DFT (PBEsol) gives La6In2O in Fm-3m a net magnetization of 0.00 μB per atom.